Computed values

Crystal	Space group	Case	Functional	Remark	me* [mₑ]
Zr₄N₄SO	Cm	-	SCAN	-	0.68
Rb₂PdF₆	Fm-3m	-	DFT-PBEsol	-	2.43
Ga₄ScAlN₆	Cm	[001] axis strained uniaxially by -1.2%	r2SCAN+D3(BJ)-ATM	-	0.24
TiSn₃S₃Se₅	P3m1	under biaxial strain of +1% in the (0001) plane, other dimensions fixed	PBE+D3(BJ)	doubtful: the gap is so narrow that the bands may be inverted	0.78